CoNiPd4 in Cmmm / r²SCAN / n(Co 3d) per atom summed over filled states: 7.6 / centroid of the occupied Co 3d PDOS (EF = 0): -2.68 eV / n(Ni 3d) per atom summed over filled states: 8.7 / centroid of the occupied Ni 3d PDOS (EF = 0): -2.09 eV / n(Pd 4d) per atom summed over filled states: 9.3 / centroid of the occupied Pd 4d PDOS (EF = 0): -2.87 eV
trigonal VFeAlC (vanadium iron aluminum carbide) in P-3m1 / r²SCAN / ⟨q_Bader⟩(V): 1.02 e / ⟨q_Bader⟩(Fe): 0.13 e / ⟨q_Bader⟩(Al): 0.30 e / ⟨q_Bader⟩(C): -1.45 e
monoclinic TiBiO₃Cl in C2/m / r2SCAN+rVV10 / Bi-site Vzz: 27.2 ×10²¹ V/m² / EFG asymmetry (Bi): 0.20 / magnitude of CQ(Bi): 278 MHz / highest nuclear quadrupole resonance frequency of bismuth: 46.2 MHz / Ti-site Vzz: -2.06 ×10²¹ V/m² / EFG asymmetry (Ti): 0.28
tetragonal Hf₅Mn₄Zn intermetallic in P4/mmm / r2SCAN + SOC / MAE per unit volume: 13.0 MJ/m³ / magneto-crystalline anisotropy energy E_MCA: 7.0 meV per magnetic atom / magnetic anisotropy field HK: 85 T / dimensionless magnetic hardness (κ): 10.50 / theoretical (BH)_max: 30 kJ/m³ / total spin magnetisation (μ₀M_spin): 0.39 T
trigonal Sc₄Rh₂Pd₃ intermetallic in P-3m1 / r²SCAN / N(EF): 0.52 per eV per atom
monoclinic NiCu₄Au intermetallic in C2/m / r²SCAN / volume: 12.3 Å³/atom
tetragonal Mg₂Co₅NiB₂ (magnesium cobalt nickel boride) in P4/mbm / r²SCAN / m(Ni): 0.85 μB / m(B): -0.06 μB
trigonal Pt₃Cu₂Ag intermetallic in P-3m1 / r²SCAN / bare plasma frequency ωpl: 6.98 eV / rms electron group velocity at EF: 8.38 ×10⁵ m/s / ρ0 × λ: 8.62 ×10⁻¹⁶ Ω m² / minimum plasma energy ħω_p: 4.83 eV / maximum plasma frequency: 7.84 eV / ρ × λ (best axis): 6.90 ×10⁻¹⁶ Ω m²
rhombohedral Sr₂LaNi₉ intermetallic in R-3m / r²SCAN / Bader volume averaged over Sr sites: 16.4 Å3 / Bader volume averaged over La sites: 19.5 Å3 / Bader volume averaged over Ni sites: 14.6 Å3
monoclinic Na₄ScNp₃N₈ (sodium scandium neptunium nitride) in C2/m / r²SCAN / ⟨q_Bader⟩(Na): 0.84 e / ⟨q_Bader⟩(Sc): 1.93 e / ⟨q_Bader⟩(Np): 2.26 e / ⟨q_Bader⟩(N): -1.51 e
monoclinic La₃NiIr intermetallic in C2/m / r²SCAN / σ_abs/V for a small spherical nanoparticle in water at λ = 400–700 nm: 17 μm²/μm³ / σ_abs/V for a small spherical nanoparticle in water at λ = 700–1350 nm: 6.3 μm²/μm³
BaCuUS4 in P21/m / r²SCAN / volume: 22.9 Å³/atom